First-principles data

Ru2GeSi (P21), (100) surface, 9.5 Å film | r²SCAN | mean nearest-neighbor separation: 2.434 angstrom | film thickness measured between the outermost atomic centers: 8.094 angstrom | smallest interatomic separation: 2.381 angstrom
LiSeAsS (Cm, #8) | HSE06 | calculated direct band gap: 0.798 eV
Hg4Zn2Se3Te3 (Pm) | HSE06 | calculated occupied-unoccupied gap: 0.000 eV
Ta4AuSiC2 (P-6m2), (11-20) surface, 7.9 Å film | HSE06 | electronic density of states near the Fermi level (within about 0.2 eV): 0.255 states/eV per atom
Cs2KRhF6 (cesium potassium rhodium fluoride) (Fm-3m, #225), (1 1 0) slab, 6.4 Å film | vdW-DF3-opt2 | E_vac − E_VBM: 4.32 eV
Zn8S3Te5 (Pm, #6), neutral sulfur vacancy (VS) (site 3 of 3), 32-atom cell | HSE06 | calculated widest gap in the density of states around E_F: 1.205 eV | calculated occupied-unoccupied gap: 1.205 eV
Mg2Hf2Pt4SbAs3 (C2, #5) | HSE06 (remark: doubtful: it includes the strain energy of another functional's geometry) | E_f: -1.00 eV per atom
Cd5HgS3Te2Se (Cm, #8) | LDA (remark: doubtful: it includes the strain energy of another functional's geometry) | E_f: -0.45 eV per atom